DFT results

According to DFT-PBEsol, Ir3B2 (Fdd2, No. 43) has a volume of 11.7 Å³ per atom. According to r²SCAN+rVV10, Cd2TeSe (P-4m2, No. 115) has a calculated least direct gap of 0.92 eV. According to DFT-r2SCAN, CeAgSn (P63mc, No. 186) has a largest atomic moment of 1.06 μB, a magnetisation of 0.00 T, a size of the spin polarisation at Fermi level of 0.00 % and a lead of parallel spins over the best other order of -7 meV per magnetic atom. According to DFT-r2SCAN, LaCu3Zn2 (Cmcm, No. 63) has a volume of 16.8 Å³ per atom. According to the study of doping limits (r²SCAN, against HSE06's band edges), Mg2SnGeP4 (I-4, No. 82) has a n-type doping limit below the conduction-band bottom of 0.40 eV, a p-type doping limit above the valence-band top of 0.66 eV and a lower doping limit of 0.40 eV. According to DFT-r2SCAN, NbMo2Re (F-43m, No. 216) has a bulk modulus of 276 GPa. At the DFT-r2SCAN level, Zr3AlC2 MAX phase shows a volume of 16.0 Å³ per atom. According to DFT-r2SCAN, the (10-11) surface of Hf4N3 (R3m) (remark: on the first side of (10−11), next to Hf, at a higher saddle than the lowest, with the bond at 1.23 Å) has a transition-state energy for splitting N2 in r2SCAN of -1.610 eV. At the DFT-r2SCAN level, CoGa6Sn2 (P-62m, No. 189) (remark: with most of the surface rearranged) shows an elongation of the equilibrium shape of 1, a flatness of the equilibrium shape of 1.06, a share of the equilibrium shape on its main form of face of 38 %, a mean surface energy of the equilibrium shape of 0.549 J/m², a formation energy of a 5 nm particle of 0.123 eV per atom and a sphericity of the equilibrium shape of 0.96. According to DFT-r2SCAN, the (201) facet of Sr8Fe3N8 (C2/m, No. 12) has a work function of 2.11 eV. At the DFT-r2SCAN level, ThRh3As2 (C2/m, No. 12) shows a shear modulus of 63 GPa and a Young's modulus of 169 GPa. At the the study of adsorption in BEEF-vdW (on RPBE's structures) level, the (20-1) facet of Hf2Sb2H (C2/m, No. 12) shows a spread of the adsorption energy of O over BEEF-vdW's ensemble of 0.34 eV. According to r²SCANh, AgCuZnGeTe4 (I-4) has a calculated band gap of 0.39 eV. According to DFT-r2SCAN, the (100) surface of TiRh2Be (Fm-3m) has a surface energy of 2.80 J/m². At the DFT-r2SCAN level, the (201) facet of Sc5Cu2 (C2/c, No. 15) shows a surface energy of 1.45 J/m². According to the study of doping limits (r²SCAN, against HSE06's band edges), HfZr2N4 (Cmcm, No. 63) has a n-type doping limit below the conduction-band bottom of -1.32 eV and a p-type doping limit above the valence-band top of 0.50 eV. According to DFT-r2SCAN, Pd4Sn3 (I4/mmm, No. 139) has a volume of 17.9 Å³ per atom. At the DFT-PBEsol level, ScMn2Al5 (I4/mmm, No. 139) shows a density of 4.05 g/cm³, an energy above competing phases of 33 meV/atom and a states at Fermi level of 0.33 per eV per atom. According to DFT-r2SCAN, Ba2InNbO6 (Fm-3m) (element: O) has an energy of a vacancy of O in a face of 3.00 eV. According to r²SCAN+rVV10, TiGe2O6 (C2/c, No. 15) has a formation energy of -2.31 eV per atom. At the r²SCAN+rVV10 level, the (100) facet of Pb2Ti3O8 (C2/m, No. 12) shows an ionization energy of 5.08 eV. At the DFT-r2SCAN level, Gd2SiO5 (Pnma, No. 62) (remark: the magnetic order is undecided) shows a magnetic moment of 0.44 μB per atom. According to DFT-r2SCAN, TmRuZn (Pnma, No. 62) has a density of 10.41 g/cm³, an energy above competing phases of 72 meV/atom and a states at Fermi level of 0.49 per eV per atom. According to DFT-r2SCAN, the (211) surface of AlF3 (Pm-3m) has a surface energy of 1.05 J/m². According to DFT-r2SCAN, Gd3Tl5 (Cmcm, No. 63) has a largest atomic moment of 7.25 μB, a magnetisation of 0.00 T, a size of the spin polarisation at Fermi level of 0.00 % and a lead of parallel spins over the best other order of -26 meV per magnetic atom. According to r²SCAN+rVV10, Ca4Sb2Te (I-42d) has a density of 4.19 g/cm³, an energy above competing phases of -20 meV/atom and a cohesive energy of 3.86 eV/atom. At the DFT-r2SCAN level, CaGeSe2 (Pm) shows a volume of 25.6 Å³ per atom. At the r²SCAN+U+rVV10 level, orthorhombic perovskite ScCrO3 shows a bulk modulus of 222 GPa. According to r²SCAN+rVV10, a neutral Sb monovacancy in BiSbSi2Te6 (R3, No. 146) (Sb-rich chemical potentials) has a formation energy of 1.33 eV. According to r²SCAN+rVV10, the (100) facet of cubic SrNbO3 has a work function of 2.62 eV. At the DFT-r2SCAN level, Sc11Ga20TcO48 (F222, No. 22) (spin-paired calculation) shows a formation energy of -2.60 eV per atom. At the DD-r²SCANH with spin-orbit coupling level, ZnGeTeO6 (P42nm) shows an excess of the least direct gap over the band gap by DD-r2SCANH of 0.00 eV.